Q: What does PET-OMat-S (machine-learned potential) give for NbWMo2Si8 in Pmmm?
A: The average volume per atom is 13.9 Å3/atom.

Q: What does DFT-r2SCAN give for V2Zn5Fe in No. 21 (using the V2AlZn5 cell parameters)?
A: The magnetization M is 0.98 μB per atom.

Q: What does DFT-PBEsol give for HfTiRuN3 in No. 107?
A: The lowest ω_opt(Γ) (< 0 if imaginary) is -91.92 cm^-1.

Q: What does DFT-PBEsol give for NiRhF6 in R-3 (+1.2% biaxial strain in the (0001) plane)?
A: The average volume per atom is 11.9 Å3/atom.

Q: What does SevenNet-0 (machine-learned potential) give for NaLiAu2F8 in C2/m (+2.4% biaxial strain in the (001) plane) (remark: without LO-TO splitting)?
A: The highest Γ-point phonon frequency is 549 cm^-1.

Task: estimate the DFT-PBEsol result for Sc2YGaN4 in R3m.
Answer: formation energy -1.47 eV/atom

Task: estimate the r²SCAN+rVV10 result for Ge2SO3 in No. 4.
Answer: me* 0.43 m0

Task: estimate the DFT-r2SCAN result for Sn2Bi2Te5 in Cm.
Answer: formation energy -0.22 eV/atom